DFT (r2SCAN) gives MgAu₄Sn₅ intermetallic (Cm) a total magnetic moment per atom of 0.00 μB per atom.
DFT (r2SCAN) predicts that VNiPd₂ intermetallic (P4/mmm) has a total magnetic moment per atom of 0.00 μB per atom.
DFT (r2SCAN) gives SrMg2Sb2 (P-3m1) a total magnetic moment per atom of 0.00 μB per atom.
DFT (r2SCAN) predicts that PdBrCl (P-1) has a total magnetic moment per atom of 0.00 μB per atom.
DFT (r2SCAN) gives Gd3Nb2N6 (I4/mmm) a total magnetic moment per atom of 0.00 μB per atom.
r2SCAN+rVV10 gives La₂TeBr₂ (R-3m) a total magnetic moment per atom of 0.00 μB per atom.
DFT (r2SCAN) gives CaMnTc₂O₆ (calcium manganese technetium oxide) (R3) a total magnetic moment per atom of 0.50 μB per atom.
r2SCAN+U gives Mn2Fe3F15 (C2/c) a total magnetic moment per atom of 0.40 μB per atom.